Formula, Space group, System, measured, Method, Result
Si, C2/m, -, "Si (Fd-3m): smallest direct gap 3.4 eV (298 K, at Γ)", r2SCANh, calculated smallest direct gap 1.321 eV
BaSrSTe, "R3m, rhombohedral", -, -, r2SCAN+rVV10, calculated smallest direct gap 2.390 eV
Cd2OTe, I-42d, -, -, hybrid DFT (HSE06), calculated smallest direct gap 0.606 eV
PbLaAlS4, "P21/m, monoclinic", in the unit cell of BaLaAlS4, -, MS2, calculated smallest direct gap 2.657 eV
C24H20O4, P21/c, at 4 GPa, -, HISS, calculated smallest direct gap 0.747 eV
LiTaS3, R3c, -, -, MN12-L, calculated smallest direct gap 0.992 eV
1T-PtS2, -, strained +2.25% in shear between [1-100] and [0001], -, HSE06+D3, calculated smallest direct gap 1.657 eV; energy relative to the unstrained cell 0.622 meV/atom; shear stress 0.469 GPa
Be2Zn3S5, R3m, +1.2% uniaxial strain along [0001], -, DFT-PBEsol, calculated smallest direct gap 2.631 eV
Lu2SeO5, "Aem2, orthorhombic", -, -, DD-RSH-CAM, calculated smallest direct gap 6.010 eV
RbCuMgS2, Cmme, -, -, DD-r2SCANH, calculated smallest direct gap 4.135 eV
PbGe2SeTe2, I4/mmm, -, -, B3LYP, calculated smallest direct gap 1.304 eV
Pb4SnSe2Te3, "R-3m, rhombohedral", -, -, hybrid DFT (HSE06), calculated smallest direct gap 0.755 eV